Simulation summary

Within hybrid DFT (HSE06), cesium palladium hydride (Cs2PdH6) (space group Fm-3m) is found to have a density of 3.399 g/cm³, a mean distance to the nearest neighbour of 1.988 Å, a lattice constant a of 9.042 Å and a mean distance from Cs to its 12 nearest neighbours of 3.259 Å.
Within DFT (r2SCAN), SnGeC2 (space group Amm2) is found to have a density of 4.604 g/cm³, a mean distance to the nearest neighbour of 1.712 Å, a mean distance from Ge to its 2 nearest neighbours of 2.023 Å and a mean distance from Sn to its 2 nearest neighbours of 2.138 Å.
Ba4Mo2S7O (space group C2/m) was studied in DFT (r2SCAN), where its density equals 4.895 g/cm³, its mean distance to the nearest neighbour equals 2.566 Å, its lattice constant a equals 6.448 Å, its lattice constant b equals 16.08 Å, its lattice constant c equals 6.444 Å and its β of the conventional cell equals 94.48 °.
BaCaCoNaN (space group Imma) was studied in DFT (r2SCAN), where its density equals 4.082 g/cm³, its mean distance to the nearest neighbour equals 2.496 Å, its lattice constant a equals 7.161 Å, its lattice constant b equals 7.720 Å, its lattice constant c equals 8.045 Å and its mean distance from Ba to its 2 nearest neighbours equals 2.875 Å.
Cs3KNa4Se2Te2 (space group I4mm) was studied in DFT (PBEsol), where its density equals 3.754 g/cm³, its mean distance to the nearest neighbour equals 3.222 Å, its lattice constant a equals 7.086 Å, its lattice constant c equals 16.61 Å, its mean distance from K to its 9 nearest neighbours equals 3.759 Å and its mean distance from Cs to its 9 nearest neighbours equals 3.772 Å.
Mg3Zr3Sc intermetallic (space group Cmcm) was studied in DFT (r2SCAN), where its density equals 4.025 g/cm³, its mean distance to the nearest neighbour equals 3.121 Å, its lattice constant a equals 4.534 Å, its lattice constant b equals 31.43 Å, its lattice constant c equals 4.535 Å and its mean distance from Zr to its 12 nearest neighbours equals 3.194 Å.
AlGaGe2Se2 (space group P2/m) was studied in r2SCAN+D3(BJ), where its density equals 4.589 g/cm³, its mean distance to the nearest neighbour equals 2.426 Å, its lattice constant a equals 6.683 Å, its lattice constant b equals 3.864 Å, its lattice constant c equals 11.43 Å and its β of the conventional cell equals 101.2 °.
Within DFT (r2SCAN), Pt5PdCo2Ni4 intermetallic (space group Imm2) (remark: doubtful: the run may have ended in a false, metastable or unconverged electronic or spin state) is found to have a density of 15.06 g/cm³, a mean distance to the nearest neighbour of 2.615 Å, a lattice constant a of 3.818 Å, a lattice constant b of 11.47 Å, a lattice constant c of 7.219 Å and a mean distance from Ni to its 12 nearest neighbours of 2.654 Å.
Within r2SCAN+D3(BJ), HfTi2TaS2Te5Se (space group Pm) is found to have a density of 6.627 g/cm³, a mean distance to the nearest neighbour of 2.603 Å, a lattice constant a of 9.013 Å, a lattice constant b of 3.642 Å, a lattice constant c of 9.442 Å and a β of the conventional cell of 92.07 °.
Within DFT (r2SCAN), K2Na2Zn3CdBi2Sb2 (space group Cm) is found to have a density of 5.145 g/cm³, a mean distance to the nearest neighbour of 2.921 Å, a lattice constant a of 20.53 Å, a lattice constant b of 4.623 Å, a lattice constant c of 8.067 Å and a β of the conventional cell of 112.7 °.
Within DFT (r2SCAN), In5GeSe3S (space group Cm) is found to have a density of 6.344 g/cm³, a mean distance to the nearest neighbour of 2.811 Å, a lattice constant a of 12.93 Å, a lattice constant b of 5.733 Å, a lattice constant c of 9.141 Å and a β of the conventional cell of 134.9 °.
calcium lanthanum platinum silicide (CaLa3Pt2Si2) (space group Pm) was studied in DFT (PBEsol), where its density equals 7.627 g/cm³, its mean distance to the nearest neighbour equals 2.719 Å, its lattice constant a equals 5.569 Å, its lattice constant b equals 4.320 Å, its lattice constant c equals 8.377 Å and its β of the conventional cell equals 102.6 °.